Simulation summary

| Formula | Functional | Remark | Ea relative to separately adsorbed reactants [eV] |
|---|---|---|---|
| reaction Ru(C6H6)* + O* → Ru* + cyclo[CH(O)CHCHCHCHCH]* on Ru(10-15) | r2SCAN+rVV10//rev-vdW-DF2 | the same calculation in rev-vdW-DF2 missed its lab check; the saddle is only one stage's, and another may be higher; DFT didn't follow the whole path | 2.41 |
| reaction MoO2Br2* + Si* → MoO2Br* + SiBr* on Si-terminated hexagonal MoSi2(10-11) | optB88-vdW//rev-vdW-DF2 | the same calculation in rev-vdW-DF2 missed its lab check | 0.82 |